Task: estimate the r²SCAN+rVV10 result for La$_2$Hf$_2$O$_7$(110) [Fd$\bar{3}$m] covered by HoTl(110) [Pm$\bar{3}$m].
Answer: shortest distance across 2.18 Å and interface dipole 1.35 eV

Task: estimate the r²SCAN+rVV10 result for Pnma ZrPtGe(100) on I41/a SrWO4(001).
Answer: shortest distance across 2.04 Å and interface dipole 0.55 eV